DFT results

Q: What does WC give for cupric oxide (P42/mmc, tetragonal)?
A: The density of states within about 0.2 eV of the Fermi level is 0.559 states/eV per atom and the mean Fermi velocity is 2.958 10⁵ m/s.

Task: estimate the DFT (r2SCAN) result for NbSiC2 (P3m1, trigonal).
Answer: density of states within about 0.2 eV of the Fermi level 0.575 states/eV per atom and mean Fermi velocity 3.008 10⁵ m/s

Task: estimate the TPSS result for NbMo (R-3m, rhombohedral).
Answer: density of states within about 0.2 eV of the Fermi level 0.904 states/eV per atom and mean Fermi velocity 5.759 10⁵ m/s

Task: estimate the DFT (PBE) result for molybdenum phosphide (F-43m, cubic).
Answer: density of states within about 0.2 eV of the Fermi level 0.888 states/eV per atom, mean Fermi velocity 2.618 10⁵ m/s, spin polarisation near the Fermi level -37.25 %, largest spin moment on one atom 0.919 μB and energy relative to the WC type structure 905.1 meV/atom

Task: estimate the DFT (PBEsol) result for Mn2ReCSn (P4/mmm) (+1% biaxial strain in the (001) plane, other dimensions held).
Answer: density of states within about 0.2 eV of the Fermi level 0.612 states/eV per atom, spin polarisation near the Fermi level -22.18 %, largest spin moment on one atom 1.371 μB, energy relative to the unstrained cell 4.548 meV/atom and mean in-plane stress, positive in tension 5.897 GPa

Task: estimate the DFT (PBEsol) result for PdAuSn6Bi2 (P2) (+1.2% biaxial strain in the (100) plane) (remark: doubtful).
Answer: density of states within about 0.2 eV of the Fermi level 0.385 states/eV per atom

Q: What does DFT (PBE) give for MnCo4Ni3 (P-4m2) (+2% uniaxial strain along [001], other dimensions held)?
A: The density of states within about 0.2 eV of the Fermi level is 1.053 states/eV per atom, the spin polarisation near the Fermi level is -57.17 %, the largest spin moment on one atom is 3.057 μB, the energy relative to the unstrained cell is 3.035 meV/atom and the uniaxial stress, positive in tension is 5.172 GPa.

Q: What does DFT (PBE) give for a two-dimensional (2D) nanosheet of ReMoS2Se2 (biaxially strained in plane by +1.5%)?
A: The density of states within about 0.2 eV of the Fermi level is 0.578 states/eV per atom, the energy relative to the unstrained cell is 3.674 meV/atom and the mean in-plane stress, positive in tension is 1.285 N/m.